compound & system & method & remark & result \\
\hline
gaseous Fe(OH)⁺ & quintet, cation of: hydroxoiron & ωB97X-D3(BJ) & - & Hirshfeld charge on the Fe atom 1.06 e; Hirshfeld charge on the hydroxo ligand -0.06 e; Hirshfeld spin population on the Fe atom 3.65; Hirshfeld spin population on the hydroxo ligand 0.35 \\
gaseous FeBr2 & name: iron dibromide & ωB97X-D3(BJ) & - & Hirshfeld charge on the Fe atom 0.46 e; Hirshfeld charge on each Br atom -0.23 e; Hirshfeld spin population on the Fe atom 3.72; Hirshfeld spin population on each Br atom 0.14 \\
gaseous Fe(CO)2(NO) & name: dicarbonyl(nitrosyl)iron & ωB97X-D3(BJ) & - & Hirshfeld charge on the Fe atom 0.17 e; Hirshfeld charge on each carbonyl ligand 0.01 e; Hirshfeld charge on the nitrosyl ligand -0.20 e; Hirshfeld spin population on the Fe atom 2.30; Hirshfeld spin population on each carbonyl ligand -0.04; Hirshfeld spin population on the nitrosyl ligand -1.22 \\
gaseous Fe(CO)3(NH3)⁻ & doublet, anion of: amminetricarbonyliron & ωB97X-D3(BJ) & - & Hirshfeld charge on the Fe atom -0.18 e; least positive Hirshfeld charge on one carbonyl ligand -0.36 e; most positive Hirshfeld charge on one carbonyl ligand -0.30 e; Hirshfeld charge on the ammine ligand 0.20 e; Hirshfeld spin population on the Fe atom 1.20; lowest Hirshfeld spin population on one carbonyl ligand -0.08 \\
gaseous FeOBr2 & name: dibromooxoiron & ωB97X-D3(BJ) & - & Hirshfeld charge on the Fe atom 0.47 e; Hirshfeld charge on the O atom -0.21 e; Hirshfeld charge on each Br atom -0.13 e; Hirshfeld spin population on the Fe atom 3.18; Hirshfeld spin population on the O atom 0.51; Hirshfeld spin population on each Br atom 0.15 \\
gaseous Fe(allyl)⁻ & quintet, anion of: (allyl)iron & ωB97X-D3(BJ) & - & Hirshfeld charge on the Fe atom -0.38 e; Hirshfeld charge on the allyl ligand -0.62 e; Hirshfeld spin population on the Fe atom 3.89; Hirshfeld spin population on the allyl ligand 0.11 \\
gaseous FeCp(NH2) & name: amido(cyclopentadienyl)iron & ωB97X-D3(BJ) & - & Hirshfeld charge on the Fe atom 0.38 e; Hirshfeld charge on the cyclopentadienyl ligand -0.14 e; Hirshfeld charge on the amido ligand -0.24 e; Hirshfeld spin population on the Fe atom 3.56; Hirshfeld spin population on the cyclopentadienyl ligand 0.24; Hirshfeld spin population on the amido ligand 0.19 \\
gaseous FeCl2(CO)2⁻ & quartet, anion of: dicarbonyldichloroiron & ωB97X-D3(BJ) & - & Hirshfeld charge on the Fe atom 0.06 e; Hirshfeld charge on each Cl atom -0.44 e; Hirshfeld charge on each carbonyl ligand -0.08 e; Hirshfeld spin population on the Fe atom 3.01; Hirshfeld spin population on each Cl atom 0.10; Hirshfeld spin population on each carbonyl ligand -0.10 \\
gaseous Fe(CO)3(PH3) & name: tricarbonyl(phosphine)iron & ωB97X-D3(BJ) & a ground state's spin is unsure & Hirshfeld charge on the Fe atom -0.06 e; Hirshfeld charge on each carbonyl ligand -0.06 e; Hirshfeld charge on the phosphine ligand 0.24 e; Hirshfeld spin population on the Fe atom 1.80; Hirshfeld spin population on each carbonyl ligand 0.02; Hirshfeld spin population on the phosphine ligand 0.13 \\
gaseous FeCpCl(CO)2⁺ & doublet, cation of: dicarbonylchloro(cyclopentadienyl)iron & ωB97X-D3(BJ) & - & Hirshfeld charge on the Fe atom 0.16 e; Hirshfeld charge on the cyclopentadienyl ligand 0.54 e; Hirshfeld charge on the Cl atom -0.13 e; Hirshfeld charge on each carbonyl ligand 0.21 e; Hirshfeld spin population on the Fe atom 0.91; Hirshfeld spin population on the cyclopentadienyl ligand -0.05 \\
gaseous Fe(CO)4(NCMe)⁺ & doublet, cation of: (acetonitrile)tetracarbonyliron & ωB97X-D3(BJ) & - & Hirshfeld charge on the Fe atom 0.08 e; least positive Hirshfeld charge on one carbonyl ligand 0.13 e; most positive Hirshfeld charge on one carbonyl ligand 0.17 e; Hirshfeld charge on the acetonitrile ligand 0.32 e; Hirshfeld spin population on the Fe atom 0.91; lowest Hirshfeld spin population on one carbonyl ligand 0.01 \\
gaseous Fe(acac)2 & name: bis(acetylacetonato)iron & ωB97X-D3(BJ) & - & Hirshfeld charge on the Fe atom 0.45 e; Hirshfeld charge on each acetylacetonato ligand -0.23 e; Hirshfeld spin population on the Fe atom 3.66; Hirshfeld spin population on each acetylacetonato ligand 0.17 \\
gaseous FeI2 & name: iron diiodide & ωB97X-D3(BJ) & - & Hirshfeld charge on the Fe atom 0.39 e; Hirshfeld charge on each I atom -0.19 e; Hirshfeld spin population on the Fe atom 3.72; Hirshfeld spin population on each I atom 0.14 \\
gaseous FeF2 & name: iron difluoride & ωB97X-D3(BJ) & - & Hirshfeld charge on the Fe atom 0.65 e; Hirshfeld charge on each F atom -0.33 e; Hirshfeld spin population on the Fe atom 3.74; Hirshfeld spin population on each F atom 0.13 \\
gaseous FeI2(CO)2⁻ & quartet, anion of: dicarbonyldiiodoiron & ωB97X-D3(BJ) & - & Hirshfeld charge on the Fe atom -0.01 e; Hirshfeld charge on each I atom -0.43 e; Hirshfeld charge on each carbonyl ligand -0.07 e; Hirshfeld spin population on the Fe atom 2.94; Hirshfeld spin population on each I atom 0.10; Hirshfeld spin population on each carbonyl ligand -0.07 \\
gaseous FeOCl2⁺ & sextet, rearranged, cation of: dichlorooxoiron & ωB97X-D3(BJ) & - & Hirshfeld charge on the Fe atom 0.82 e; Hirshfeld charge on the O atom -0.14 e; least positive Hirshfeld charge on one Cl atom 0.02 e; most positive Hirshfeld charge on one Cl atom 0.30 e; Hirshfeld spin population on the Fe atom 4.04; Hirshfeld spin population on the O atom 0.37 \\